Computed values

We ran GGA-PBE on HfO<sub>6</sub>Sr<sub>2</sub>Zr [P4/mmm] and found that its mass per unit volume is 6.254 g cm⁻³, its mean nearest-neighbour (NN) spacing is 2.245 Å, its length of lattice vector a is 5.879 Å, its c-axis lattice parameter is 4.156 Å and its average distance d<sub>avg</sub> from Sr to the 12 nearest atoms is 2.939 Å.